Computed values

With r2SCAN+rVV10, we obtain for NbCoCu4 (space group F-43m) (+3% biaxial strain in the (001) plane) a strain energy of 21.48 meV per atom and a half-trace of the in-plane stress tensor (compression negative) of 8.969 GPa.
With r2SCAN meta-GGA, we obtain for In3Ga4Sb4As3 (space group R3m) ((0001) biaxial strain, ε = +3.6%) a strain energy of 24.05 meV per atom and a half-trace of the in-plane stress tensor (compression negative) of 3.498 GPa.